We ran HSE06, intrinsic part, bands filled at 300 K on In2BiTe in No. 166 and found that its spin Hall conductivity (HSE06) is 311 ħ/e S/cm and its collinear spin Hall conductivity from HSE06 with spins parallel to the spin current is 78 ħ/e S/cm. We ran HSE06, intrinsic part, bands filled at 300 K on CdPo in No. 216 and found that its spin Hall conductivity (HSE06) is -3 ħ/e S/cm and its collinear spin Hall conductivity from HSE06 with spins parallel to the spin current is 0 ħ/e S/cm. When Ba3Nb4O12 in Im-3m is calculated with HSE06, intrinsic part, bands filled at 300 K, the spin Hall conductivity (HSE06) is -55 ħ/e S/cm and the collinear spin Hall conductivity from HSE06 with spins parallel to the spin current is 0 ħ/e S/cm. When Ba2Bi3 in No. 71 is calculated with HSE06, intrinsic part, bands filled at 300 K, the spin Hall conductivity (HSE06) is 81 ħ/e S/cm and the collinear spin Hall conductivity from HSE06 with spins parallel to the spin current is 244 ħ/e S/cm. We ran HSE06, intrinsic part, bands filled at 300 K on ordered Hg0.5Zn0.5PbSb2 in No. 82 and found that its spin Hall conductivity (HSE06) is 108 ħ/e S/cm and its collinear spin Hall conductivity from HSE06 with spins parallel to the spin current is 33 ħ/e S/cm. We ran HSE06, intrinsic part, bands filled at 300 K on Ta3GaC2 in P63/mmc and found that its spin Hall conductivity (HSE06) is -652 ħ/e S/cm and its collinear spin Hall conductivity from HSE06 with spins parallel to the spin current is 311 ħ/e S/cm. When chalcopyrite-type ZnSnSb2 is calculated with HSE06, intrinsic part, bands filled at 300 K, the spin Hall conductivity (HSE06) is 0 ħ/e S/cm and the collinear spin Hall conductivity from HSE06 with spins parallel to the spin current is 0 ħ/e S/cm. We ran HSE06, intrinsic part, bands filled at 300 K on Zr2NiGa3 in Cm and found that its spin Hall conductivity (HSE06) is -7 ħ/e S/cm and its collinear spin Hall conductivity from HSE06 with spins parallel to the spin current is 207 ħ/e S/cm.